Calculated properties

## HfZrIrW3 in R3m
optB88-vdW results
remark: doubtful: the cell and its end members may not have kept one structure
energy of mixing from HfZrW4 and HfZrIr4 in the F-43m structure: -19.46 meV/atom